Computed values

Calculations on holes in GaAlSb2 in R3m with HSE06 + SOC yield a S at carrier concentration 1e+18 cm⁻³ and T = 600 K of 506 μV K⁻¹, a S at carrier concentration 1e+19 cm⁻³ and T = 600 K of 311 μV K⁻¹, a S at carrier concentration 1e+20 cm⁻³ and T = 600 K of 140 μV K⁻¹ and a S at carrier concentration 1e+21 cm⁻³ and T = 600 K of 51 μV K⁻¹.
With r2SCAN + SOC, we obtain for holes in Tl3AsO4 in P63 a S at carrier concentration 1e+18 cm⁻³ and T = 600 K of 717 μV K⁻¹, a S at carrier concentration 1e+19 cm⁻³ and T = 600 K of 519 μV K⁻¹, a S at carrier concentration 1e+20 cm⁻³ and T = 600 K of 321 μV K⁻¹ and a S at carrier concentration 1e+21 cm⁻³ and T = 600 K of 131 μV K⁻¹.
With HSE06 + SOC, we obtain for CB electrons in AlFO4S in C2/c, #15 a S at carrier concentration 1e+18 cm⁻³ and T = 600 K of -500 μV K⁻¹, a S at carrier concentration 1e+19 cm⁻³ and T = 600 K of -304 μV K⁻¹ and a S at carrier concentration 1e+20 cm⁻³ and T = 600 K of -129 μV K⁻¹.
Calculations on p-type conduction in BaCl2O8 in Fddd, #70 with HSE06 + SOC (remark: The holes are so heavy that they may hop rather than move in bands, which the calculation assumes) yield a S at carrier concentration 1e+18 cm⁻³ and T = 600 K of 840 μV K⁻¹, a S at carrier concentration 1e+19 cm⁻³ and T = 600 K of 642 μV K⁻¹, a S at carrier concentration 1e+20 cm⁻³ and T = 600 K of 444 μV K⁻¹ and a S at carrier concentration 1e+21 cm⁻³ and T = 600 K of 245 μV K⁻¹.
With r2SCAN + SOC, we obtain for p-type conduction in AlCl4Li in P21/c, #14 (remark: The holes are so heavy that they may hop rather than move in bands, which the calculation assumes) a S at carrier concentration 1e+18 cm⁻³ and T = 600 K of 834 μV K⁻¹, a S at carrier concentration 1e+19 cm⁻³ and T = 600 K of 635 μV K⁻¹, a S at carrier concentration 1e+20 cm⁻³ and T = 600 K of 437 μV K⁻¹ and a S at carrier concentration 1e+21 cm⁻³ and T = 600 K of 238 μV K⁻¹.
With HSE06 + SOC, we obtain for p-type conduction in F4HKOTe in P21, #4 (remark: The holes are so heavy that they may hop rather than move in bands, which the calculation assumes) a S at carrier concentration 1e+18 cm⁻³ and T = 600 K of 836 μV K⁻¹, a S at carrier concentration 1e+19 cm⁻³ and T = 600 K of 638 μV K⁻¹, a S at carrier concentration 1e+20 cm⁻³ and T = 600 K of 439 μV K⁻¹ and a S at carrier concentration 1e+21 cm⁻³ and T = 600 K of 238 μV K⁻¹.
Calculations on CB electrons in AlSb3Sr3 in Cmce, #64 with r2SCAN + SOC (remark: The undoped crystal's own electrons and holes change the coefficient by 10 μV/K or more up to 10¹⁹ per cm³ at 900 K, and the second set's often at heavier doping and lower temperature too. Those values hang on the gap, and on giving electrons and holes the same relaxation time. r2SCAN usually makes a gap too narrow. HSE06 gives these bands a gap of 0.83 eV) yield a S at carrier concentration 1e+18 cm⁻³ and T = 600 K of -503 μV K⁻¹, a S at carrier concentration 1e+19 cm⁻³ and T = 600 K of -315 μV K⁻¹, a S at carrier concentration 1e+20 cm⁻³ and T = 600 K of -156 μV K⁻¹ and a S at carrier concentration 1e+21 cm⁻³ and T = 600 K of -59 μV K⁻¹.
Calculations on holes in SrTaSbO6 in P-31c with r2SCAN + SOC (remark: The holes are so heavy that they may hop rather than move in bands, which the calculation assumes) yield a S at carrier concentration 1e+18 cm⁻³ and T = 600 K of 847 μV K⁻¹, a S at carrier concentration 1e+19 cm⁻³ and T = 600 K of 648 μV K⁻¹, a S at carrier concentration 1e+20 cm⁻³ and T = 600 K of 450 μV K⁻¹ and a S at carrier concentration 1e+21 cm⁻³ and T = 600 K of 253 μV K⁻¹.
Calculations on CB electrons in AsBePSn in I212121, #24 with r2SCAN + SOC (remark: The undoped crystal's own electrons and holes change the coefficient by 10 μV/K or more up to 10¹⁸ per cm³ at 900 K, and the second set's often at heavier doping and lower temperature too. Those values hang on the gap, and on giving electrons and holes the same relaxation time. r2SCAN usually makes a gap too narrow. HSE06 gives these bands a gap of 1.33 eV) yield a S at carrier concentration 1e+18 cm⁻³ and T = 600 K of -550 μV K⁻¹, a S at carrier concentration 1e+19 cm⁻³ and T = 600 K of -354 μV K⁻¹, a S at carrier concentration 1e+20 cm⁻³ and T = 600 K of -177 μV K⁻¹ and a S at carrier concentration 1e+21 cm⁻³ and T = 600 K of -87 μV K⁻¹.
Calculations on CB electrons in Ga2PSb in I-42d, #122 with r2SCAN + SOC yield a S at carrier concentration 1e+18 cm⁻³ and T = 600 K of -581 μV K⁻¹, a S at carrier concentration 1e+19 cm⁻³ and T = 600 K of -385 μV K⁻¹, a S at carrier concentration 1e+20 cm⁻³ and T = 600 K of -204 μV K⁻¹ and a S at carrier concentration 1e+21 cm⁻³ and T = 600 K of -85 μV K⁻¹.
Calculations on CB electrons in δ-S3Y2 with HSE06 + SOC yield a S at carrier concentration 1e+18 cm⁻³ and T = 600 K of -546 μV K⁻¹, a S at carrier concentration 1e+19 cm⁻³ and T = 600 K of -349 μV K⁻¹, a S at carrier concentration 1e+20 cm⁻³ and T = 600 K of -167 μV K⁻¹ and a S at carrier concentration 1e+21 cm⁻³ and T = 600 K of -45 μV K⁻¹.
Calculations on holes in Y6PdBr10 in P-1 with HSE06 + SOC yield a S at carrier concentration 1e+18 cm⁻³ and T = 600 K of 599 μV K⁻¹, a S at carrier concentration 1e+19 cm⁻³ and T = 600 K of 444 μV K⁻¹, a S at carrier concentration 1e+20 cm⁻³ and T = 600 K of 250 μV K⁻¹ and a S at carrier concentration 1e+21 cm⁻³ and T = 600 K of 72 μV K⁻¹.
With r2SCAN + SOC, we obtain for CB electrons in INaNiO6 in P312, #149 a S at carrier concentration 1e+18 cm⁻³ and T = 600 K of -802 μV K⁻¹, a S at carrier concentration 1e+19 cm⁻³ and T = 600 K of -603 μV K⁻¹, a S at carrier concentration 1e+20 cm⁻³ and T = 600 K of -405 μV K⁻¹ and a S at carrier concentration 1e+21 cm⁻³ and T = 600 K of -210 μV K⁻¹.
Calculations on p-type conduction in beta-GeSe2 with r2SCAN + SOC yield a S at carrier concentration 1e+18 cm⁻³ and T = 600 K of 666 μV K⁻¹, a S at carrier concentration 1e+19 cm⁻³ and T = 600 K of 468 μV K⁻¹, a S at carrier concentration 1e+20 cm⁻³ and T = 600 K of 271 μV K⁻¹ and a S at carrier concentration 1e+21 cm⁻³ and T = 600 K of 82 μV K⁻¹.
With r2SCAN + SOC, we obtain for CB electrons in CdMg2Te3 in Cc, #9 a S at carrier concentration 1e+18 cm⁻³ and T = 600 K of -366 μV K⁻¹, a S at carrier concentration 1e+19 cm⁻³ and T = 600 K of -181 μV K⁻¹ and a S at carrier concentration 1e+20 cm⁻³ and T = 600 K of -59 μV K⁻¹.
With r2SCAN + SOC, we obtain for p-type conduction in Ba2GaLiS4 in P21/m, #11 a S at carrier concentration 1e+18 cm⁻³ and T = 600 K of 635 μV K⁻¹, a S at carrier concentration 1e+19 cm⁻³ and T = 600 K of 437 μV K⁻¹, a S at carrier concentration 1e+20 cm⁻³ and T = 600 K of 244 μV K⁻¹ and a S at carrier concentration 1e+21 cm⁻³ and T = 600 K of 77 μV K⁻¹.
With r2SCAN + SOC, we obtain for holes in InGeO3 in P-31m a S at carrier concentration 1e+18 cm⁻³ and T = 600 K of 678 μV K⁻¹, a S at carrier concentration 1e+19 cm⁻³ and T = 600 K of 480 μV K⁻¹, a S at carrier concentration 1e+20 cm⁻³ and T = 600 K of 287 μV K⁻¹ and a S at carrier concentration 1e+21 cm⁻³ and T = 600 K of 126 μV K⁻¹.
Calculations on CB electrons in Cl4GaNa in P212121, #19 with HSE06 + SOC yield a S at carrier concentration 1e+18 cm⁻³ and T = 600 K of -499 μV K⁻¹, a S at carrier concentration 1e+19 cm⁻³ and T = 600 K of -303 μV K⁻¹ and a S at carrier concentration 1e+20 cm⁻³ and T = 600 K of -129 μV K⁻¹.
With r2SCAN + SOC, we obtain for CB electrons in chalcopyrite BeN2Si a S at carrier concentration 1e+18 cm⁻³ and T = 600 K of -524 μV K⁻¹, a S at carrier concentration 1e+19 cm⁻³ and T = 600 K of -331 μV K⁻¹, a S at carrier concentration 1e+20 cm⁻³ and T = 600 K of -164 μV K⁻¹ and a S at carrier concentration 1e+21 cm⁻³ and T = 600 K of -49 μV K⁻¹.
Calculations on CB electrons in K2ZnCr4O14·2H2O in P-1, #2 with HSE06 + SOC (remark: The electrons are so heavy that they may hop rather than move in bands, which the calculation assumes) yield a S at carrier concentration 1e+18 cm⁻³ and T = 600 K of -776 μV K⁻¹, a S at carrier concentration 1e+19 cm⁻³ and T = 600 K of -578 μV K⁻¹, a S at carrier concentration 1e+20 cm⁻³ and T = 600 K of -379 μV K⁻¹ and a S at carrier concentration 1e+21 cm⁻³ and T = 600 K of -184 μV K⁻¹.
Calculations on p-type conduction in O2Ta in Pbca, #61 with r2SCAN + SOC (remark: The undoped crystal's own electrons and holes change the coefficient by 10 μV/K or more up to 10²¹ per cm³ at 300 K, up to 10²¹ at 600 K and up to 10²¹ at 900 K, and the second set's often at heavier doping and lower temperature too. Those values, of which some even have their sign reversed, hang on the overlap, and on giving electrons and holes the same relaxation time. r2SCAN can close a real gap. HSE06 gives these bands a gap of 0.45 eV) yield a S at carrier concentration 1e+18 cm⁻³ and T = 600 K of -38 μV K⁻¹, a S at carrier concentration 1e+19 cm⁻³ and T = 600 K of -36 μV K⁻¹, a S at carrier concentration 1e+20 cm⁻³ and T = 600 K of -11 μV K⁻¹ and a S at carrier concentration 1e+21 cm⁻³ and T = 600 K of 133 μV K⁻¹.
Calculations on CB electrons in Se2Th in Pnma, #62 with r2SCAN + SOC (remark: The undoped crystal's own electrons and holes change the coefficient by 10 μV/K or more up to 10¹⁸ per cm³ at 900 K, and the second set's often at heavier doping and lower temperature too. Those values hang on the gap, and on giving electrons and holes the same relaxation time. r2SCAN usually makes a gap too narrow. HSE06 gives these bands a gap of 1.03 eV) yield a S at carrier concentration 1e+18 cm⁻³ and T = 600 K of -546 μV K⁻¹, a S at carrier concentration 1e+19 cm⁻³ and T = 600 K of -350 μV K⁻¹, a S at carrier concentration 1e+20 cm⁻³ and T = 600 K of -163 μV K⁻¹ and a S at carrier concentration 1e+21 cm⁻³ and T = 600 K of -38 μV K⁻¹.
With HSE06 + SOC, we obtain for CB electrons in chalcopyrite AlAs2Ga a S at carrier concentration 1e+18 cm⁻³ and T = 600 K of -598 μV K⁻¹, a S at carrier concentration 1e+19 cm⁻³ and T = 600 K of -401 μV K⁻¹, a S at carrier concentration 1e+20 cm⁻³ and T = 600 K of -217 μV K⁻¹ and a S at carrier concentration 1e+21 cm⁻³ and T = 600 K of -91 μV K⁻¹.
With HSE06 + SOC, we obtain for p-type conduction in Ba2MoO6Sr in I4/m, #87 a S at carrier concentration 1e+18 cm⁻³ and T = 600 K of 846 μV K⁻¹, a S at carrier concentration 1e+19 cm⁻³ and T = 600 K of 648 μV K⁻¹, a S at carrier concentration 1e+20 cm⁻³ and T = 600 K of 450 μV K⁻¹ and a S at carrier concentration 1e+21 cm⁻³ and T = 600 K of 250 μV K⁻¹.
Calculations on p-type conduction in HfMgN2 in Pnma, #62 with HSE06 + SOC yield a S at carrier concentration 1e+18 cm⁻³ and T = 600 K of 522 μV K⁻¹, a S at carrier concentration 1e+19 cm⁻³ and T = 600 K of 326 μV K⁻¹, a S at carrier concentration 1e+20 cm⁻³ and T = 600 K of 147 μV K⁻¹ and a S at carrier concentration 1e+21 cm⁻³ and T = 600 K of 49 μV K⁻¹.
With r2SCAN + SOC, we obtain for holes in BiIn3S4 in Cc (remark: The undoped crystal's own electrons and holes change the coefficient by 10 μV/K or more up to 10¹⁸ per cm³ at 600 K and up to 10¹⁹ at 900 K, and the second set's often at heavier doping and lower temperature too. Those values, of which some even have their sign reversed, hang on the gap, and on giving electrons and holes the same relaxation time. r2SCAN usually makes a gap too narrow. HSE06 gives these bands a gap of 1.05 eV) a S at carrier concentration 1e+18 cm⁻³ and T = 600 K of 660 μV K⁻¹, a S at carrier concentration 1e+19 cm⁻³ and T = 600 K of 475 μV K⁻¹, a S at carrier concentration 1e+20 cm⁻³ and T = 600 K of 280 μV K⁻¹ and a S at carrier concentration 1e+21 cm⁻³ and T = 600 K of 98 μV K⁻¹.
Calculations on p-type conduction in Cr2O8RbSc in C2/m, #12 with HSE06 + SOC yield a S at carrier concentration 1e+18 cm⁻³ and T = 600 K of 751 μV K⁻¹, a S at carrier concentration 1e+19 cm⁻³ and T = 600 K of 552 μV K⁻¹, a S at carrier concentration 1e+20 cm⁻³ and T = 600 K of 355 μV K⁻¹ and a S at carrier concentration 1e+21 cm⁻³ and T = 600 K of 162 μV K⁻¹.
With HSE06 + SOC, we obtain for CB electrons in Ga2O5Ti in P21, #4 a S at carrier concentration 1e+18 cm⁻³ and T = 600 K of -687 μV K⁻¹, a S at carrier concentration 1e+19 cm⁻³ and T = 600 K of -489 μV K⁻¹, a S at carrier concentration 1e+20 cm⁻³ and T = 600 K of -293 μV K⁻¹ and a S at carrier concentration 1e+21 cm⁻³ and T = 600 K of -113 μV K⁻¹.
Calculations on p-type conduction in O12Sc6W in R-3, #148 with HSE06 + SOC yield a S at carrier concentration 1e+18 cm⁻³ and T = 600 K of 763 μV K⁻¹, a S at carrier concentration 1e+19 cm⁻³ and T = 600 K of 565 μV K⁻¹, a S at carrier concentration 1e+20 cm⁻³ and T = 600 K of 369 μV K⁻¹ and a S at carrier concentration 1e+21 cm⁻³ and T = 600 K of 188 μV K⁻¹.
Calculations on p-type conduction in O4Sn3 in P42/mbc, #135 with HSE06 + SOC yield a S at carrier concentration 1e+18 cm⁻³ and T = 600 K of 715 μV K⁻¹, a S at carrier concentration 1e+19 cm⁻³ and T = 600 K of 517 μV K⁻¹, a S at carrier concentration 1e+20 cm⁻³ and T = 600 K of 320 μV K⁻¹ and a S at carrier concentration 1e+21 cm⁻³ and T = 600 K of 134 μV K⁻¹.
Calculations on p-type conduction in PSbSr2Zn in P21/m, #11 with r2SCAN + SOC (remark: The undoped crystal's own electrons and holes change the coefficient by 10 μV/K or more up to 10¹⁸ per cm³ at 900 K, and the second set's often at heavier doping and lower temperature too. Those values hang on the gap, and on giving electrons and holes the same relaxation time. r2SCAN usually makes a gap too narrow. HSE06 gives these bands a gap of 0.97 eV) yield a S at carrier concentration 1e+18 cm⁻³ and T = 600 K of 450 μV K⁻¹, a S at carrier concentration 1e+19 cm⁻³ and T = 600 K of 261 μV K⁻¹ and a S at carrier concentration 1e+20 cm⁻³ and T = 600 K of 105 μV K⁻¹.
With HSE06 + SOC, we obtain for p-type conduction in H6RuSr2 in Fm-3m, #225 (remark: The holes are so heavy that they may hop rather than move in bands, which the calculation assumes) a S at carrier concentration 1e+18 cm⁻³ and T = 600 K of 899 μV K⁻¹, a S at carrier concentration 1e+19 cm⁻³ and T = 600 K of 700 μV K⁻¹, a S at carrier concentration 1e+20 cm⁻³ and T = 600 K of 502 μV K⁻¹ and a S at carrier concentration 1e+21 cm⁻³ and T = 600 K of 308 μV K⁻¹.